Calculated properties

With HISS + one-dimensional multiphonon theory with HSE06 coupling, we obtain for Sr on Hf's site next to a vacancy of O in monoclinic HfO2 (P21/c) (on the O site with 3 Hf neighbours at a mean 2.08 Å, net spin 0 μB at charge +2 and 1 μB at charge +1, in a metastable form at charge +1) (remark: one charge is never the lowest (negative U); from an extrapolated curve; other routes probably dominate; such values missed their lab check badly, and real capture can be far faster) a direct non-radiative multiphonon capture cross-section for electrons at 300 K, defect initially in charge state +2 of 1.2e-15 cm².